Calculated properties

DD-r²SCAN predicts that the Se_Si–Sb_Si pair in Si (silicon) (lowest-energy configuration for each charge state) has a lowest principal value of the force dipole tensor at defect charge q = 0 (positive when it dilates the crystal) of 6.8 eV, a median of the three elastic dipole tensor eigenvalues for the defect with charge 0 (positive when the crystal tends to expand) of 6.8 eV and a largest principal value of the elastic dipole tensor in charge state 0 (positive for lattice expansion) of 14.6 eV.

r²SCAN molecular dynamics gives the recoil ejection of O from the surface of rearranged form of fluorinated β-Ga2O3(010), with terminal F and bridging F (1.37 nm² slab at 0 K, O launched at 9.664 eV along the outward normal from 1.75 Å below the top atom, 3 bonds to substrate Ga, single run) a peak pull-back force F_max(O) of 5.85 eV/Å, a vertical rise Δz of O at maximum force of 1.42 Å, a polar emission angle as the O comes clear of the surface of 32 degrees, a lateral translational energy of O upon detachment from the surface of 0.14 eV, a lattice kinetic energy as the departing O atom clears the slab of 0.74 eV and a maximum substrate atom displacement at the moment of O escape of 0.71 Å.

DD-PBE0 on HSE06 geometries predicts that the N_i–Sc_Ga pair in GaN (gallium nitride) (charge +1, spin 1, about Cs symmetry, nucleus: Sc with 6 N at 2.03 to 2.64 Å, part of the defect, 2.12 Å from the atom with the most spin) (remark: transition-metal guests' couplings missed their lab check) has a Fermi contact hyperfine coupling of ⁴⁵Sc of 21.5 MHz and an axial ⁴⁵Sc HFC parameter b (A_∥ = A_iso + 2b) of 3.15 MHz.

PBEsol (partly with r²SCAN force constants) + T-matrix and Boltzmann transport gives Na_Ge in Ge (germanium) (q = -3, off-site relaxation to a geometry resembling Na_i + neighboring vacancy, w/o free-carrier scattering) (remark: the same calculation in r2SCAN missed its lab check on dopants that give free carriers; rough, as it's largely extrapolated to long waves; from a small supercell, whose images affect the defect strongly; the host's gap nearly or wholly closes in this functional; rough, as an atom is too loosely held to be harmonic; sensitive to a small gap between the defect's levels) a κ_L at 300 K with 1 × 10²¹ defects/cm³ of 6.47 W/(m·K).

rev-vdW-DF2 predicts that C/NiAl(100) (Al-terminated surface) (most favorable site, 1.5 C atoms nm⁻²) has a C z-coordinate relative to the top atoms of the clean slab (positive towards vacuum) of 0.60 Å, a distance from the carbon atom to its nearest aluminum neighbor of 2.03 Å, a distance from the carbon atom to its nearest nickel neighbor of 2.21 Å and a q_Bader(C) of -2.58 e.

r²SCAN with a full core hole predicts that an O atom (neighbours In at 2.14 Å (which has 5 O), In at 2.19 Å (5 O), In at 2.31 Å (4 O), In at 2.54 Å (6 O); 2.1 Å from the defect) at an O vacancy (charge 0; the missing O was bonded to 3 In; nearest metals In at 1.9 Å, In at 2.0 Å, In at 2.5 Å, Zn at 3.0 Å and Zn at 3.1 Å) in amorphous indium zinc oxide with an atomic In:Zn ratio of 2:1 (1 eV smearing, energy calibration from the experimental ZnO peak position) (remark: not checked against measurements; a learned potential made the glass) has a peak absorption cross section at the oxygen K edge (1st peak out of 3) of 0.97 Mb, a cross section at the 2nd of 3 maxima in the O K-edge NEXAFS of 0.68 Mb and an oxygen K-edge X-ray absorption cross section at peak 3 of 3 of 0.41 Mb.

HSE06 on r²SCAN geometries gives an O atom (bonded to 1 In and 2 Ga; 2.95 Å from the defect) at interstitial H (charge -1; as H on metal; nearest metals Ga at 1.5 Å, Ga at 1.9 Å, Ga at 2.8 Å, In at 3.0 Å and Ga at 3.1 Å) in amorphous indium gallium oxide with an atomic In:Ga ratio of 1:2 (remark: such values missed their lab check; a learned potential made the glass; usually not the lowest form at this charge) a ¹⁷O quadrupole coupling C_Q (eQV_zz/h) of 5.56 MHz.

HISS predicts that an O vacancy in amorphous In-Ga-Sn-Zn oxide (In:Ga:Sn:Zn = 2:1:1:2) (mean over sites) (remark: a learned potential made the glass; leaves out levels buried in the valence band, so may be too shallow; some of its traps are shallow in r2SCAN, and may ionise in a larger cell) has a position of the filled Kohn-Sham defect state relative to the CBM, q = 0 of -1.67 eV.

transition-state theory with Eckart tunneling on PW6B95-D3(BJ)//ωB97X-D3(BJ) predicts that the homogeneous gas reaction in which Ta(C2H5)(CH3)3Cl and Zn(C2H5)2 swap ligands to yield Ta(C2H5)2(CH3)3 and Zn(C2H5)Cl (remark: not checked against measurements) has a log10 rate constant (cm3 molecule-1 s-1, 100 °C, high-P limit) of -20.2, a log10 rate constant (cm3 molecule-1 s-1, 200 °C, high-P limit) of -19.9, a log10 rate constant (cm3 molecule-1 s-1, 300 °C, high-P limit) of -19.6 and a log10 rate constant (cm3 molecule-1 s-1, 400 °C, high-P limit) of -19.3.

harmonic transition-state theory on optB88-vdW//rev-vdW-DF2 gives dissociation of adsorbed SiH2 into SiH* and H* on Si-terminated t-MoSi2(112) (tetragonal) (remark: the same calculation in rev-vdW-DF2 missed its lab check on barriers) a log₁₀ of the forward rate constant k_f (s⁻¹) at 200 °C of 6.4, a log₁₀ of the forward rate constant k_f (s⁻¹) at 300 °C of 7.4 and a log₁₀ of the forward rate constant k_f (s⁻¹) at 400 °C of 8.2.

PBEsol ΔSCF on r²SCAN geometries predicts that the F_C–As_Si pair in 4H-silicon carbide (P63mc) (4H polytype, charge +2, on the C site with 4 Si at 1.89 Å and the Si site with 4 C at 1.89 to 1.90 Å, atom: As with 3 C at 1.95 to 1.98 Å, part of the defect) (remark: such values missed their lab check) has an As 3d XPS chemical shift vs. As on the Si site (q = +1) of -0.99 eV.

r²SCAN molecular dynamics predicts that one impact of a neutral 15 eV Ar atom on half-monolayer O on Mo(110), (2×1) structure with O in threefold-coordinated hollow sites (along the normal, aimed 0.1 Å from the highest Mo atom, closest distance of the line 1.77 Å to O 1.1 Å above the top and 1.78 Å to O 1.1 Å above the top, with the slab at 0 K, depths taken from the host's highest atom, positive beneath, negative above) (remark: one trajectory, not a mean) has a PE gain (t = 334.5 fs) of 4.80 eV.

rev-vdW-DF2 gives CH3CCHNCH3* on Al/Cu-terminated θ-CuAl2(101) (remark: the surface itself rearranges) a net Bader charge of the adsorbate of -1.26 e, a ΔΦ_ads at an area of 1.41 nm² per adsorbate of -0.55 eV and an upper end of the adsorbate's harmonic vibrational spectrum of 3008 1/cm.

r²SCAN+rVV10 predicts that a surface O atom (bonded to 2 W, and to Mo of the adsorbate; 0.4 Å above the adsorbate-free surface's top heavy atom) beside reacted MoF6 (split into F5Mo (on O and W) and F (on W)) on (110) surface of tungsten with a 2×1 superstructure of oxygen in threefold hollows at half-monolayer coverage (surface coverage 0.88 nm⁻²) (remark: other products may be lower) has an O-W bond length (min) of 2.07 Å, a distance from O to its farthest bonded W neighbor of 2.12 Å and a bond length between surface O and adsorbate Mo of 1.92 Å.

DD-r²SCAN gives K_Al in AlN (aluminum nitride) (N↑ − N↓ equivalent to 0 μB at q = 0 and 1 μB at q = -1) (remark: the spin is unsure; may be a broken-symmetry spin state; from an extrapolated curve; such barriers missed their lab check, and real ones can be far lower) a classical barrier for hole capture at charge state -1 (configuration-coordinate diagram) of 0.56 eV.

r²SCAN+rVV10 with PBEsol's Born charges and ε∞ predicts that rock-salt MgO with 1 B for Mg and 1 Li for Mg in 16 formula units (lowest arrangement found, stress-free, space group Cm, pseudocubic axes a ≤ b ≤ c, single domain at 0 K and fixed strain) (remark: this method missed its lab check; r2SCAN+rVV10 misses the rise in permittivity seen in real (Be,Mg)O films) has a lowest principal static dielectric constant of 9.16, a middle principal value of the diagonalised static permittivity tensor of 9.58 and a highest principal value of the static permittivity tensor of 10.1.